First-principles data

WMoRuCo₅ (C2, #5) was studied in HISS, where its theoretical band gap equals 0.0 eV. Within rev-vdW-DF2, PdCrSe₄ (P2/m, #10) is found to have a theoretical band gap of 0.0 eV. Within SCAN, PbGe₂Si₃N₈ (Pm, #6) is found to have a theoretical band gap of 1.7 eV. NiIn₅ (P4/mmm, #123) was studied in LDA, where its theoretical band gap equals 0.0 eV. Hf₃S₂Se₂Te₂ (P3m1, #156) (applied [11̄00]–[0001] shear of +5.4%) was studied in HSE06+D3(BJ), where its theoretical band gap equals 0.0 eV. Within rVV10, C₄H₄O₂ (P1̄, #2) is found to have a theoretical band gap of 3.6 eV. TiGeO4 (I41/amd) (on the lattice of ZrGeO4) was studied in DD-r²SCANH, where its theoretical band gap equals 4.0 eV. In7GaSe4S4 (P3m1) (+3% biaxial strain in the (0001) plane, other dimensions held) was studied in GW (G0W0 from r²SCAN), where its theoretical band gap equals 1.1 eV. CdZn4Se4Te (R3m) (+1% biaxial strain in the (0001) plane) was studied in HSE06, where its theoretical band gap equals 0.7 eV. ordered Na₀.₅K₂.₅P (P3m1, #156) was studied in PBEsol, where its theoretical band gap equals 0.2 eV. Within HSE06, AuInGeSe₄ (I4̄, #82) is found to have a theoretical band gap of 1.4 eV. ordered CaSn₀.₅Ge₀.₅O₃ (I4/m, #87) was studied in evGW@r²SCAN, where its theoretical band gap equals 5.1 eV. L10 CoPt (P4/mmm) (-0.75% biaxial strain in the (001) plane) was studied in PBEsol+DMFT, where its theoretical band gap equals 0.0 eV. When unstrained CoPt (phase not stated) is measured, the band gap is 0 eV (metallic, no gap). AgLi₂AcBi₂ (P3̄m1, #164) (in the unit cell of NaLi₂AcBi₂) was studied in HSE12s, where its theoretical band gap equals 0.5 eV. Within MS0, GaAl4BP6 (Cm) (+1% uniaxial strain along [010]) is found to have a theoretical band gap of 1.7 eV. Within PBEsol, W₂ZnC (R3̄m, #166) is found to have a theoretical band gap of 0.0 eV. Zr₂Pt₂GaBi (I4̄2d, #122) (biaxially strained by +1% in the (110) plane) was studied in HSE06, where its theoretical band gap equals 1.2 eV. Within r²SCANh, ordered Mg₀.₆Zn₀.₄Se₀.₄Te₀.₆ (Imm2, #44) is found to have a theoretical band gap of 2.8 eV. TaFe₂P₂ (P3̄m1, #164) was studied in PBEsol, where its theoretical band gap equals 0.0 eV. Within PBE0, LiBi₂NbO₆ (R3, #146) is found to have a theoretical band gap of 5.1 eV. Within r²SCANh, ordered Cs₂Mg₀.₅Cd₀.₅Sn (C2/m, #12) (ordered C2/m structure with 100% unlike-atom pairs) is found to have a theoretical band gap of 0.8 eV. RuBi₄Br₂ (I4/m, #87) ((110) in-plane biaxial strain of +3%, no out-of-plane cell relaxation) was studied in HSE06+D3(BJ), where its theoretical band gap equals 1.4 eV. Within HSE06, Pb2CSn (Ama2) (+1.5% biaxial strain in the (001) plane) is found to have a theoretical band gap of 0.0 eV. Within TM, Tl₂SnF₂Cl₄ (C2/m, #12) (biaxially strained by -1% in the (001) plane) is found to have a theoretical band gap of 2.9 eV.